First-principles data

Crystal & Symmetry & System & Theory & Density of states N(E) averaged over approximately EF ± 0.4 eV [states/eV per atom] \\
\hline
Pd2 Si2 Y1 & I4/mmm, #139 & substitutional Pt impurity at the Pd site, 5.56% Pt & r2SCAN & 0.456 \\